With r2SCAN+U+rVV10, we obtain for Mn3VBr8 (R-3m) a conduction-band density-of-states effective mass of 7.6 m0, an effective density of states at the conduction band edge at 300 K of 5.3e+20 per cm³, an energy separation to the next conduction band of the same spin of 0.00 eV, a hole effective mass of 8.5 m0, a density of states effective mass of holes of 17 m0 and a VB effective density of states at 300 K of 1.7e+21 per cm³.
With r2SCAN+rVV10, we obtain for triclinic HgAl$_2$Te$_3$Se (P1, triclinic) a conduction-band density-of-states effective mass of 0.26 m0, an effective density of states at the conduction band edge at 300 K of 3.3e+18 per cm³, a CB1–CB2 separation of 1.17 eV, a hole effective mass of 0.79 m0, a density of states effective mass of holes of 2.0 m0 and a VB effective density of states at 300 K of 7e+19 per cm³.